Calculated properties

We ran r2SCAN+rVV10 on MoO2Cl2 adsorbed on a full inhibitor layer of bis(dimethylamino)dimethylsilane (bound by SiMe2(NMe2)2 → SiC4H12N* + C2H6N*; 1.3 per nm²), less one molecule per cell, on bare C54-TiSi2(001) (1.57 nm² cell) (remark: the slab has a lower form) and found that its closest O···Si contact, O of the molecule to Si of the surface is 1.80 Å, its closest O···Ti contact, O of the molecule to Ti of the surface is 1.89 Å, its closest Mo···Si contact, Mo of the molecule to Si of the surface is 2.35 Å, its vertical position of the precursor's Mo atom relative to the topmost non-hydrogen atom of the unperturbed layer, positive above is -1.4 Å and its total Bader charge of the adsorbed molecule is -2.30 e.
When bis(acetylacetonato)dioxomolybdenum adsorbed on silicon (100) surface, 2×1 dimer reconstruction, with one hydrogen atom on each dimer atom (A = 2.36 nm² per cell) is calculated with r2SCAN+rVV10, the closest O···Si contact, O of the molecule to Si of the surface is 3.19 Å.
We ran r2SCAN+rVV10 on H2O adsorbed on a full inhibitor layer of 1,2,4-triazole (bound by triazole + NH2* → C2H2N3* + NH3; 3.4 per nm²) on non-crystalline Si3N4 with 4.3 surface NH2 and 4.3 surface NH per square nanometer (A = 1.16 nm² per cell) (remark: one patch of a glass that a learned potential made; the slab has a lower form) and found that its closest O···Si contact, O of the molecule to Si of the surface is 2.13 Å, its closest H···N contact, H of the molecule to N of the surface is 1.82 Å, its largest O-H bond stretch on adsorption is 3 % and its total Bader charge of the adsorbed molecule is -0.02 e.
We ran r2SCAN+rVV10 on RuO4 adsorbed on Cl-terminated α-cristobalite SiO2(101) (4.9 Cl/nm²) (A = 1.63 nm² per cell) and found that its closest O···Si contact, O of the molecule to Si of the surface is 3.14 Å and its total Bader charge of the adsorbed molecule is -0.03 e.